compound  space group  system  functional  remark  result
freestanding (0001)-oriented film of wurtzite GaN (P63mc, 3 cation layers thick)  -  2×2 cell, with 3 × (OH⁻ added on the positive face and H⁺ added on the negative face) per 35 Å² cell  r2SCAN+rVV10  not checked against measurements  mean bond length of N bound to 3 cations (at the polarization's negative face) 1.88 Å; mean Bader charge of N bound to 3 cations (at the polarization's negative face) -1.60 e; mean bond length of NH bound to 3 cations (at the polarization's negative face) 1.96 Å; mean Bader charge of NH bound to 3 cations (at the polarization's negative face) -1.10 e
V_O filled by two H in low-density amorphous InGaZnO$_{4}$ (mass density 4.75 g/cm³)  -  -  HISS  a learned potential made the glass; not checked against measurements  standard deviation over sites of the reaction energy per H of filling the vacancy from H2 gas (charge 0 when empty and 0 when filled, Fermi level at the conduction band minimum) 0.24 eV; standard deviation over sites of the reaction energy per H of filling the vacancy from H2 gas (charge +2 when empty and 0 when filled, Fermi level at the conduction band minimum) 0.39 eV
amorphous SiO2 with 4.1 OH per nm²  -  reaction O-H* + Hf(NMe2)4 → O-Hf(NMe2)3* + HNMe2 (Hf(NMe2)4 = tetrakis(dimethylamido)hafnium) at a full inhibitor layer of butyl(dimethylamino)dimethylsilane (bound by SiMe2(nBu)(NMe2) + H* → SiC6H15* + C2H7N; 2.1 per nm²), less one molecule per cell,, 1.45 nm² cell  r2SCAN+rVV10  not checked against measurements; from a constrained structure, not a true saddle; one patch of a glass that a learned potential made; the slab has a lower form  transition-state energy (relative to the separated reactants) -1.02 eV; activation barrier (from the adsorbed state) 0.10 eV
CuAu-I GaAlAs$_{2}$  -  substitutional tin impurity at the aluminum site (Sn$_{Al}$), an ordered alloy  DD-RSH-CAM + a hydrogenic model with r2SCAN's band mass  not converged with the cell's size; this method missed its lab check  transition level above valence band (+1/0) 2.02 eV; transition level below conduction band (+1/0) 0.02 eV
LaF3(0001)  -  reaction La* + 3 F* + Hhfac(g) → La vacancy + LaF2(hfac)(g) + HF(g) at a top La atom (originally bonded to 9 F), 1.33 nm² cell  HSE06-D3(BJ)//r2SCAN+rVV10  r2SCAN+rVV10 missed its lab check on which materials etch  overall reaction energy per atom removed 5.30 eV
insertion reaction Al(CH$_{3}$)$_{3}$ + SiF$_{2}$ → Al(SiF$_{2}$CH$_{3}$)(CH$_{3}$)$_{2}$ in the gas phase  -  -  ωB97M-V//ωB97X-D3(BJ)  -  reaction enthalpy at 298 K -116.0 kJ/mol; Gibbs energy of reaction at 100 °C and 1 bar -62.3 kJ/mol; Gibbs energy of reaction at 200 °C and 1 bar -47.4 kJ/mol; Gibbs energy of reaction at 300 °C and 1 bar -32.6 kJ/mol; Gibbs energy of reaction at 400 °C and 1 bar -18.0 kJ/mol
WSi$_{2}$  I4/mmm, tetragonal  solute Ni atoms, rich limits set by the pure elements or spontaneous vacancies, ignoring other compounds  DFT (r2SCAN)  not checked against measurements; may not be converged with the cell's size; this route is in doubt  equilibrium activation energy of diffusion as an interstitial, from its most stable site (W-rich) 5.00 eV; equilibrium activation energy of diffusion as an interstitial, from its most stable site (Si-rich) 4.71 eV
adsorbed H atom (H_ad) on free-standing monolayer 1T-SnSe$_{2}$  -  -  rev-vdW-DF2  depends on the cell's size; not checked against measurements  formation energy when neutral (from H2 gas) 0.44 eV
Al_6/m-HfO$_{2}$($\bar{1}$11) (clean surface)  -  lowest form found, unreacted with the surface  r2SCAN+rVV10  this method missed its lab check  energy per atom relative to the bulk metal 0.71 eV; binding energy per atom against free atoms (positive if bound) 3.03 eV; energy to split into adsorbed clusters of 4 and 2 atoms 1.61 eV; energy to split into adsorbed clusters of 3 and 3 atoms 1.70 eV
isolated system of one neutral neon atom and one neutral aluminum atom  -  lowest electronic state found, relative to the separate atoms  scalar-relativistic MP2  not checked against measurements  interaction energy (0.9 Å apart) 51.99 eV; interaction energy (1 Å apart) 31.01 eV; interaction energy (1.1 Å apart) 18.87 eV; interaction energy (1.2 Å apart) 11.78 eV; interaction energy (1.3 Å apart) 7.601 eV; interaction energy (1.4 Å apart) 5.085 eV
surface reaction BH$_{3}$* + Cl* ⟶ BH$_{2}$* + HCl* on the Ru(0001) slab  -  -  harmonic transition-state theory on r2SCAN+rVV10//rev-vdW-DF2  the same calculation in rev-vdW-DF2 missed its lab check on barriers; no saddle, and the path may rise further  log10 of the forward rate constant in s⁻¹ (200 °C, per site at unit coverages) -9.3; log10 of the forward rate constant in s⁻¹ (300 °C, per site at unit coverages) -5.0; log10 of the forward rate constant in s⁻¹ (400 °C, per site at unit coverages) -1.9; log10 of the backward rate constant in s⁻¹ (300 °C, per site at unit coverages) 12.4
the gas-phase protolysis TiF4 + HN(CH3)2 → Ti(N(CH3)2)F3 + HF  -  -  transition-state theory with Eckart tunneling on ωB97M-V//ωB97X-D3(BJ)  this method missed its lab check on rates  log10 of the reaction probability per collision (100 °C, high-pressure limit) -13.3; log10 of the reaction probability per collision (200 °C, high-pressure limit) -11.5; log10 of the reaction probability per collision (300 °C, high-pressure limit) -10.2; log10 of the reaction probability per collision (400 °C, high-pressure limit) -9.4
wurtzite AlN  P63mc  interstitial H, charge 0, spin 1/2, about C3v symmetry, nucleus: Al with 4 N at 1.89 to 1.90 Å, 2.45 Å from the atom with the most spin, mean of 3 alike  hybrid DFT (HSE06)  this charge is never the stable one  quadrupole coupling eQVzz/h of ²⁷Al 1.35 MHz; field-gradient asymmetry η 0.49; net spin on the atom (in its Voronoi cell) -0.001 electrons; net d spin on the atom (in its PAW sphere) -0.001 electrons
otherwise clean Si(111)-2×2 with adatoms  -  reaction H* + H* → H2(g) (recombinative desorption) at an adatom and the nearest rest atom (Si-H and Si-H), 1.54 nm² cell  transition-state theory on HSE06-D3(BJ)//r2SCAN+rVV10  r2SCAN+rVV10 missed its lab check on barriers  log10 of the rate constant of crossing the barrier in s⁻¹ (400 °C) -3.6; log10 of the rate constant of crossing the barrier in s⁻¹ (600 °C) 0.4; log10 of the rate constant of crossing the barrier in s⁻¹ (800 °C) 2.8; log10 of the rate constant of crossing the barrier in s⁻¹ (1000 °C) 4.6
the gas-phase dissociative electron attachment e⁻ + ReF3 → ReF2 + F⁻  -  -  B2GP-PLYP-D3(BJ)//ωB97X-D3(BJ)  not checked against measurements  thermochemical threshold energy at 0 K 1.35 eV
borosilicate glass with four B to 15 Si (modelled as Si30B8O72)  -  reaction B-O + H2O → B-OH + H-O of one molecule with one B-O bond, at one 1.37 Å bond picked as typical, with the attacked B bonded to 3 O, and the leaving O to 1 B and 1 Si at an angle of 130° to the bond, in the product  r2SCAN+rVV10  the glass is a bond-switching model  Bader charge of the attacked B 2.43 e; Bader charge of the leaving O -1.47 e; Bader charge of the molecule's O -1.42 e; Bader charge of the transferred H 0.66 e